compound  space group  functional  remark  magnetic moment per atom [μB/atom]
Ti3B2O  Cmmm  DFT-PBE  -  0.00
LiMg<sub>3</sub>PbBi  Pmm2, no. 25  DFT-r2SCAN  -  0.00
ThCo2B6  Immm  DFT-r2SCAN  -  0.13
Th<sub>3</sub>CoNi<sub>2</sub>Al<sub>3</sub>  P-62m, no. 189  DFT-r2SCAN  -  0.00
Na<sub>5</sub>TbW<sub>4</sub>O<sub>16</sub>  I4<sub>1</sub>/a, no. 88  r²SCAN+rVV10  4f moments left out  0.00
low-pressure Mg<sub>3</sub>BN<sub>3</sub>  -  DFT-r2SCAN  -  0.00
Zr3Mo2Si3  P63/mcm  DFT-r2SCAN  -  0.00
SrCoF4  C2/c  PBE+U  -  0.00